Crystal; System; Functional; Remark; Result
fluorinated (-111) surface of monoclinic ZrO2 with 18.0 F atoms per nm²; reaction Zr(HCOO)3* + F* + HCOOH(g) → Zr(HCOO)4* + HF(g) at a top Zr atom (originally bonded to already come out onto the surface, 6.4 Å from its site, and has 6 F), 1.33 nm² supercell with the surface rebuilt; HSE06-D3(BJ)//r2SCAN+rVV10; "not checked against measurements; includes a rearrangement of the surface; the surface has many rebuilt forms, and lower ones may exist; the surface is metastable, as it has a lower form"; reaction energy of the ligand's uptake 0.02 eV
gaseous Ni(CO)3(NH3); name: amminetricarbonylnickel; binary-encounter-Bethe (BEB) theory on Hartree-Fock orbitals with an ωB97M-V threshold; "not checked against measurements; its ionization threshold is unsure; Hartree-Fock's electronic state may differ from DFT's"; "total electron-impact ionization cross section at 50 eV 11.9 Å²; total electron-impact ionization cross section at 70 eV 13.6 Å²; total electron-impact ionization cross section at 100 eV 14.3 Å²; total electron-impact ionization cross section at 200 eV 12.9 Å²; total electron-impact ionization cross section at 500 eV 8.49 Å²; total electron-impact ionization cross section at 1000 eV 5.43 Å²"
Al on Si's site near the interface of nitrided SiO2 on the polar faces of 4H-SiC; 3.1 Å into the 4H-SiC from interface 1, the Si face, (0001), of 4H-SiC against nitrided SiO2; TASK; "one site in one model; shallow levels aren't counted"; stable charge across the gap of 4H-SiC -1 e
aqueous cleavage of the Ge-Si bond of Ge(OSiH3)3-SiH3 (a cluster model of SiGe under its native oxide) by HF; 3 extra explicit H2O, [etchant] = 1 M, direct route, no adduct; PBE0-D3(BJ)/SMD//B3LYP-D4; this method missed its lab check; "Gibbs energy of the reactant complex relative to the separated reactants (25 °C) 27.0 kJ/mol; Gibbs energy of the transition state relative to the separated reactants (Ge-F forms, Ge-Si breaks and 4 H transfers, 25 °C) 192.0 kJ/mol; Gibbs energy of the product complex relative to the separated reactants (25 °C) 23.7 kJ/mol"
O vacancy with 2 Al in place of Hf and Zr beside it near the interface of orthorhombic Hf0.5Zr0.5O2(100) on amorphous SiO2; in o-Hf0.5Zr0.5O2, 0.3 Å away from interface 1; r²SCAN; "one site in one model; not checked against measurements"; passivation reaction energy (negative if exothermic) exchanging atoms with fcc Al, hcp Hf and hcp Zr (Fermi level at mid-gap of orthorhombic Hf0.5Zr0.5O2) 4.09 eV
hydroxylated alpha-Al2O3 (0001) carrying 15.3 × 10¹⁴ bridging OH/cm²; band of the bend of OH bonded to two Al and Mo (2 modes per cell) at the reacting site after the step O-H* + O-MoF5* → (O)2MoF4* + HF (earlier: MoF6 binds at O-H and loses F as HF), cell area 1.4 nm²; r2SCAN+rVV10; "the product may have lower forms; less sure, as it couples to atoms that were held"; share of the named motion in the band 41 %
4H-SiC; Ag substituting for Si, hexagonal Si site, spin moment 1 μB in charge state -2 and 0 μB in charge state -3, metastable in charge state -3; HISS; such barriers missed their lab check, and real ones can be far lower; "classical capture barrier from the configuration-coordinate curves (electron capture at charge -2) 0.24 eV; Marcus capture barrier (electron capture at charge -2) 0.25 eV"
an isolated pair of neutral Kr and Rh atoms; lowest electronic state found, head-on collision, by centre-of-mass energy; scalar-relativistic Hartree-Fock; not checked against measurements; "distance of closest approach (at 1000 eV) 0.653 Å; distance of closest approach (at 3000 eV) 0.4662 Å"